Relaxed structures from a DFT study of interstitial Na at the intrinsic stacking fault on (111) in ZnS (F-43m)

They can include metastable forms and reference structures, such as a clean host or a free molecule. Learned potentials proposed many of the starting structures, and made any amorphous part.

A guest at one site (NaS96Zn96, charge +1), relaxed in r2SCAN:
193
Lattice="11.4345 -6.6017 0 0 13.2034 0 0 0 24.9151" pbc="T T T"
S 5.717 -3.3 2.316
S 9.529 -3.302 2.316
S 0.004 0.002 2.308
S 3.811 0.001 2.315
S 7.618 0.002 2.308
S 1.906 3.3 2.315
S 5.716 3.3 2.315
S 9.528 3.3 2.316
S 0.001 6.601 2.316
S 3.811 6.597 2.308
S 7.621 6.601 2.316
S 1.905 9.904 2.316
Zn 7.623 -4.401 3.082
Zn 1.905 -1.098 3.079
Zn 5.717 -1.098 3.079
Zn 9.523 -1.097 3.068
Zn 0.001 2.199 3.079
Zn 3.811 2.2 3.079
Zn 7.621 2.199 3.079
Zn 1.907 5.5 3.079
Zn 5.715 5.5 3.079
Zn 9.534 5.505 3.068
Zn 0 8.802 3.082
Zn 3.811 8.796 3.068
S 7.622 -4.401 5.426
S 1.908 -1.095 5.425
S 5.714 -1.095 5.425
S 9.509 -1.089 5.409
S 0.005 2.2 5.425
S 3.811 2.201 5.427
S 7.617 2.201 5.425
S 1.908 5.497 5.425
S 5.714 5.497 5.425
S 9.548 5.513 5.409
S 0 8.802 5.426
S 3.811 8.78 5.409
Zn 11.415 -2.189 6.137
Zn 7.642 4.412 6.137
Zn 3.811 10.981 6.137
Zn 9.529 -5.496 6.19
Zn 7.617 -2.202 6.19
Zn 1.91 1.103 6.193
Zn 5.712 1.103 6.193
Zn 9.527 1.106 6.19
Zn 3.811 4.396 6.193
Zn 1.901 7.698 6.19
Zn 5.721 7.698 6.19
Zn 0.005 11.001 6.19
S 9.549 -5.483 8.533
S 7.596 -2.191 8.533
S 11.328 -2.139 8.486
S 9.507 1.118 8.533
S 7.729 4.463 8.486
S 1.9 7.675 8.533
S 5.722 7.675 8.533
S 3.811 10.88 8.486
S 0.026 11.012 8.533
S 1.925 1.112 8.559
S 5.696 1.112 8.559
S 3.811 4.378 8.558
Zn 3.811 -0.212 9.241
Zn 1.721 3.407 9.241
Zn 5.901 3.407 9.241
Zn 9.48 -3.298 9.329
Zn 0.003 0.002 9.328
Zn 7.619 0.002 9.328
Zn 11.408 0.04 9.329
Zn 9.576 3.303 9.329
Zn 3.811 6.598 9.328
Zn 7.648 6.642 9.329
Zn 1.883 9.86 9.329
Zn 5.738 9.86 9.329
Na 3.811 2.201 10.356
S 9.519 -3.301 11.66
S 3.811 -0.049 11.661
S 7.635 -0.007 11.662
S 11.43 0.008 11.66
S 1.863 3.325 11.661
S 5.759 3.325 11.661
S 9.537 3.301 11.66
S 3.811 6.616 11.663
S 7.627 6.61 11.66
S 11.421 6.595 11.663
S 1.9 9.895 11.66
S 5.721 9.895 11.66
Zn 9.525 -5.495 12.466
Zn 7.618 -2.206 12.466
Zn 11.38 -2.17 12.479
Zn 1.86 1.074 12.49
Zn 5.762 1.074 12.49
Zn 9.531 1.107 12.466
Zn 7.676 4.432 12.479
Zn 3.811 4.454 12.49
Zn 1.898 7.701 12.466
Zn 5.723 7.701 12.466
Zn 3.811 10.941 12.479
Zn 0.003 10.998 12.466
S 9.529 -5.499 14.791
S 7.62 -2.2 14.791
S 11.428 -2.197 14.795
S 1.905 1.101 14.797
S 5.716 1.101 14.796
S 9.527 1.103 14.791
S 3.811 4.401 14.797
S 7.628 4.405 14.795
S 1.904 7.7 14.791
S 5.718 7.7 14.791
S 0.002 11.003 14.791
S 3.811 10.996 14.795
Zn 9.523 -3.301 15.583
Zn 3.811 -0.008 15.58
Zn 7.628 -0.003 15.583
Zn 11.431 0.005 15.583
Zn 1.898 3.305 15.58
Zn 5.723 3.305 15.58
Zn 9.534 3.301 15.583
Zn 3.811 6.609 15.583
Zn 7.625 6.607 15.583
Zn 11.428 6.598 15.583
Zn 1.902 9.898 15.583
Zn 5.72 9.898 15.583
S 9.527 -3.3 17.905
S 0 0 17.904
S 3.811 -0.001 17.901
S 7.622 0 17.904
S 11.433 0.001 17.905
S 1.904 3.301 17.901
S 5.718 3.301 17.901
S 9.529 3.301 17.905
S 3.811 6.601 17.904
S 7.624 6.602 17.905
S 1.905 9.901 17.905
S 5.717 9.901 17.905
Zn 7.623 -4.401 18.687
Zn 11.433 -4.401 18.685
Zn 5.717 -1.102 18.685
Zn 9.528 -1.1 18.686
Zn 3.811 2.2 18.68
Zn 7.624 2.201 18.685
Zn 1.904 5.502 18.685
Zn 5.718 5.502 18.685
Zn 9.529 5.502 18.686
Zn 0 8.802 18.687
Zn 3.811 8.802 18.686
Zn 1.905 12.102 18.685
S 7.623 -4.401 21.014
S 1.906 -1.101 21.013
S 5.716 -1.101 21.013
S 9.528 -1.1 21.014
S 0 2.201 21.013
S 3.811 2.2 21.008
S 7.623 2.201 21.013
S 1.905 5.501 21.013
S 5.717 5.501 21.013
S 9.529 5.501 21.014
S 0 8.802 21.014
S 3.811 8.802 21.014
Zn 9.529 -5.501 21.789
Zn 3.811 -2.201 21.789
Zn 7.622 -2.201 21.789
Zn 1.906 1.1 21.786
Zn 5.716 1.1 21.786
Zn 9.528 1.1 21.789
Zn -0.001 4.401 21.789
Zn 3.811 4.4 21.786
Zn 7.623 4.401 21.789
Zn 1.905 7.702 21.789
Zn 5.717 7.701 21.789
Zn 0 11.002 21.789
S 9.528 -5.502 24.122
S 3.811 -2.201 24.123
S 7.623 -2.201 24.122
S 1.907 1.101 24.119
S 5.715 1.101 24.118
S 9.529 1.1 24.122
S 0 4.401 24.123
S 3.811 4.399 24.119
S 7.623 4.401 24.123
S 1.905 7.702 24.122
S 5.717 7.702 24.122
S -0.001 11.002 24.122
Zn 5.717 -3.301 24.892
Zn 9.529 -3.302 24.892
Zn 0.002 0.001 24.886
Zn 3.811 0 24.891
Zn 7.621 0.001 24.886
Zn 1.906 3.3 24.891
Zn 5.717 3.3 24.891
Zn 9.528 3.3 24.892
Zn 0 6.602 24.892
Zn 3.811 6.599 24.886
Zn 7.622 6.602 24.892
Zn 1.905 9.903 24.892

A guest at one site (NaS96Zn96, charge +1), relaxed in r2SCAN:
193
Lattice="11.4345 -6.6017 0 0 13.2034 0 0 0 24.9151" pbc="T T T"
Zn 3.811 -0.005 0.002
Zn 7.634 -0.007 0.006
Zn 1.901 3.303 0.002
Zn 5.721 3.303 0.002
Zn 3.811 6.615 0.006
Zn 11.422 6.595 0.006
S 5.717 -3.299 2.32
S 9.529 -3.302 2.32
S 3.811 0 2.329
S 7.626 -0.003 2.331
S 1.905 3.301 2.329
S 5.717 3.301 2.329
S 9.527 3.299 2.32
S 0.001 6.601 2.32
S 3.811 6.607 2.331
S 7.62 6.601 2.32
S 11.429 6.599 2.33
S 1.904 9.904 2.32
Zn 7.622 -4.401 3.094
Zn 11.433 -4.402 3.1
Zn 5.717 -1.101 3.1
Zn 9.533 -1.103 3.098
Zn 3.811 2.201 3.103
Zn 7.623 2.2 3.1
Zn 1.905 5.502 3.1
Zn 5.716 5.502 3.1
Zn 9.522 5.498 3.098
Zn -0.001 8.802 3.094
Zn 3.811 8.808 3.098
Zn 1.904 12.103 3.1
S 7.622 -4.401 5.427
S 1.905 -1.099 5.432
S 5.716 -1.099 5.432
S 9.531 -1.102 5.43
S 0 2.2 5.432
S 3.811 2.2 5.436
S 7.621 2.2 5.432
S 1.906 5.501 5.432
S 5.715 5.501 5.432
S 9.524 5.499 5.43
S -0.001 8.802 5.427
S 3.811 8.806 5.43
Zn 3.811 -2.198 6.202
Zn 7.623 -2.2 6.194
Zn 1.905 1.1 6.204
Zn 5.716 1.1 6.204
Zn 9.528 1.099 6.194
Zn 0.001 4.4 6.202
Zn 3.811 4.401 6.204
Zn 7.62 4.4 6.202
Zn 11.433 4.402 6.194
Zn 1.906 7.702 6.194
Zn 5.715 7.702 6.194
Zn 9.528 7.701 6.194
S 9.531 -5.502 8.531
S 3.811 -2.2 8.54
S 7.621 -2.198 8.531
S 1.906 1.101 8.544
S 5.715 1.101 8.544
S 9.525 1.099 8.531
S 0 4.401 8.54
S 3.811 4.4 8.544
S 7.622 4.401 8.54
S 1.907 7.7 8.531
S 5.714 7.7 8.531
S 0 11.006 8.531
Zn 11.433 -6.602 9.308
Zn 9.523 -3.302 9.296
Zn 3.811 -0.001 9.311
Zn 7.623 0 9.308
Zn 11.432 0.005 9.296
Zn 1.904 3.301 9.311
Zn 5.717 3.301 9.311
Zn 9.533 3.299 9.296
Zn 3.811 6.602 9.308
Zn 7.623 6.607 9.296
Zn 1.901 9.899 9.296
Zn 5.72 9.899 9.296
S 9.515 -3.304 11.641
S 11.429 0.013 11.641
S 9.541 3.298 11.641
S 7.626 6.614 11.641
S 1.896 9.892 11.641
S 5.725 9.892 11.641
S 11.433 -6.602 11.657
S 3.811 -0.005 11.666
S 7.622 0 11.657
S 1.9 3.303 11.666
S 5.721 3.303 11.666
S 3.811 6.602 11.657
Zn 9.53 -5.497 12.426
Zn 7.617 -2.201 12.426
Zn 11.412 -2.188 12.372
Zn 1.901 1.098 12.42
Zn 5.72 1.098 12.42
Zn 9.526 1.105 12.426
Zn 3.811 4.406 12.42
Zn 7.644 4.414 12.372
Zn 1.902 7.698 12.426
Zn 5.719 7.698 12.426
Zn 0.004 11.002 12.426
Zn 3.811 10.978 12.372
S 11.313 -2.131 14.727
S 7.743 4.471 14.727
S 3.811 10.863 14.727
S 9.547 -5.482 14.773
S 7.595 -2.194 14.773
S 1.91 1.103 14.782
S 5.711 1.103 14.782
S 9.509 1.12 14.773
S 3.811 4.396 14.782
S 1.897 7.675 14.773
S 5.724 7.675 14.773
S 0.026 11.009 14.773
Zn 3.81 -0.237 15.476
Zn 1.7 3.419 15.476
Zn 5.922 3.419 15.476
Zn 9.474 -3.302 15.574
Zn 7.628 -0.003 15.57
Zn 11.408 0.047 15.574
Zn 9.581 3.3 15.574
Zn 3.811 6.608 15.57
Zn 7.648 6.648 15.574
Zn 11.428 6.598 15.57
Zn 1.877 9.857 15.574
Zn 5.744 9.857 15.574
Na 3.811 2.201 16.345
S 9.526 -3.299 17.898
S 3.811 -0.001 17.896
S 7.623 -0.001 17.897
S 11.431 0.001 17.898
S 1.903 3.302 17.896
S 5.718 3.302 17.896
S 9.53 3.303 17.898
S 3.811 6.603 17.897
S 7.625 6.603 17.898
S 11.433 6.601 17.897
S 1.905 9.9 17.898
S 5.716 9.9 17.898
Zn 7.622 -4.401 18.693
Zn 11.419 -4.409 18.689
Zn 5.731 -1.109 18.689
Zn 9.528 -1.101 18.689
Zn 7.637 2.192 18.689
Zn 1.905 5.518 18.689
Zn 5.717 5.518 18.689
Zn 9.527 5.501 18.689
Zn -0.001 8.802 18.693
Zn 3.811 8.803 18.689
Zn 1.89 12.095 18.689
Zn 3.811 2.201 18.932
S 7.622 -4.401 21.015
S 11.432 -4.401 21.013
S 5.717 -1.102 21.013
S 9.528 -1.101 21.013
S 7.624 2.201 21.013
S 1.904 5.502 21.013
S 5.718 5.502 21.013
S 9.528 5.501 21.013
S -0.001 8.802 21.015
S 3.811 8.803 21.013
S 1.905 12.102 21.013
S 3.811 2.201 21.161
Zn 7.626 -2.203 21.801
Zn 11.431 -2.199 21.802
Zn 1.862 1.076 21.84
Zn 5.759 1.076 21.84
Zn 9.532 1.098 21.801
Zn 7.624 4.402 21.803
Zn 11.43 4.399 21.801
Zn 3.811 4.451 21.84
Zn 1.905 7.706 21.801
Zn 5.717 7.706 21.801
Zn 9.524 7.7 21.801
Zn 3.811 11 21.803
S 3.811 -2.2 24.126
S 7.624 -2.201 24.126
S 9.529 1.099 24.126
S 0 4.401 24.126
S 7.622 4.401 24.126
S 11.432 4.401 24.126
S 1.906 7.704 24.126
S 5.716 7.704 24.126
S 9.527 7.701 24.126
S 1.897 1.095 24.154
S 5.725 1.095 24.154
S 3.811 4.411 24.154
Zn 5.718 -3.299 24.907
Zn 9.528 -3.303 24.907
Zn 9.527 3.299 24.907
Zn 0.001 6.602 24.907
Zn 7.62 6.602 24.907
Zn 1.903 9.904 24.907
